Calculated properties

Within DFT-r2SCAN, a Ga atom (bonded to 4 O; 3.35 Å from the defect) at an O vacancy holding two H (charge 0; as two H on metals; the missing O was bonded to 1 In and 3 Ga; nearest metals Ga at 2.1 Å, Ga at 2.1 Å, In at 2.3 Å, Ga at 2.8 Å and In at 3.5 Å) in amorphous In-Ga mixed oxide with a molar In-to-Ga ratio of 1:5 (remark: such values missed their lab check; a learned potential made the glass) is found to have a nuclear quadrupole coupling constant C_Q of ⁷¹Ga of 21.0 MHz and a quadrupole asymmetry parameter η of 0.62.